| Formula | Space group | Case | Functional | Result |
|---|---|---|---|---|
| Cu2InAuSn2 | P-4m2 | - | DFT-PBEsol | density of states N(E) averaged over approximately EF ± 0.2 eV 0.356 states/eV per atom |
| tetragonal Cu8Ir | I4/mmm | +1.5% [110] uniaxial strain, lateral dimensions fixed | DFT-HSE06 | density of states N(E) averaged over approximately EF ± 0.2 eV 0.289 states/eV per atom; energy relative to the unstrained structure 1.554 meV/atom; uniaxial stress (tension positive) 2.571 GPa |
| tetragonal MgSr2Ba | P4mm | cell parameters taken from BaSr2Zn | WC | density of states N(E) averaged over approximately EF ± 0.2 eV 1.090 states/eV per atom; average Fermi velocity 2.496 10⁵ m/s |
| tetragonal ZnPd2Ti3 | P4mm | - | optB86b-vdW | density of states N(E) averaged over approximately EF ± 0.2 eV 0.839 states/eV per atom; electron spin polarization in an energy window around EF -8.99 %; largest local spin magnetic moment μ_spin 0.489 Bohr magnetons |
| monoclinic ruthenium sesquioxide | C2/c | cell parameters taken from Nb2O3 | DFT-PBEsol | density of states N(E) averaged over approximately EF ± 0.2 eV 0.672 states/eV per atom |
| HfB | Cmcm | on the lattice of NbB | DFT-PBEsol | density of states N(E) averaged over approximately EF ± 0.2 eV 0.593 states/eV per atom; average Fermi velocity 4.213 10⁵ m/s; directionally averaged bare plasma frequency 5.667 eV; ⟨ρλ⟩ (orientational average) 8.038 10⁻¹⁶ Ω m² |
| cubic NbHfK2O6 | Fm-3m | - | MVS | density of states N(E) averaged over approximately EF ± 0.2 eV 0.503 states/eV per atom |
| hexagonal W3TiCN3 | P-6m2 | - | DFT-r2SCAN | density of states N(E) averaged over approximately EF ± 0.2 eV 0.251 states/eV per atom |
| NbRuRhCu | Pmmm | on the lattice of NbRuNiCu | DFT-PBEsol | density of states N(E) averaged over approximately EF ± 0.2 eV 0.876 states/eV per atom; average Fermi velocity 2.881 10⁵ m/s; directionally averaged bare plasma frequency 4.651 eV; ⟨ρλ⟩ (orientational average) 8.681 10⁻¹⁶ Ω m² |
| HfSeTe | P3m1 | +1.2% uniaxial strain along [11-20] | DFT (LDA) | density of states N(E) averaged over approximately EF ± 0.2 eV 0.234 states/eV per atom |
| trigonal Zn5Ga | P-3m1 | - | DFT (LDA) | density of states N(E) averaged over approximately EF ± 0.2 eV 0.257 states/eV per atom |
| orthorhombic Al4Zn2La2SiGe | Amm2 | - | PBEsol+SOC | density of states N(E) averaged over approximately EF ± 0.2 eV 0.506 states/eV per atom |
| hexagonal TaVCO | P-6m2 | - | DFT (LDA) | density of states N(E) averaged over approximately EF ± 0.2 eV 0.711 states/eV per atom; average Fermi velocity 3.007 10⁵ m/s |
| La6Al2O | Fm-3m | - | HISS | density of states N(E) averaged over approximately EF ± 0.2 eV 0.715 states/eV per atom |
| hexagonal Pt2Ir3Gd | P6/mmm | - | PBEsol+SOC | density of states N(E) averaged over approximately EF ± 0.2 eV 0.850 states/eV per atom; largest local spin magnetic moment μ_spin 6.731 Bohr magnetons; max. abs. orbital moment on a single atom 0.061 Bohr magnetons |
| tetragonal In2Cu2Ag2TiZr | P-4m2 | cell parameters taken from ZrTiPd2Cu2In2 | r2SCAN+SOC | density of states N(E) averaged over approximately EF ± 0.2 eV 0.420 states/eV per atom |